Calculated properties

compound & case & theory & remark & E_mix (reference: PtTe2 and PtS2 sheets of the same type) [meV/atom] \\
\hline
PtTeS & two-dimensional (2D) nanosheet & DFT (PBE) & doubtful: the cell and its end members may not have kept one structure & 39.56 \\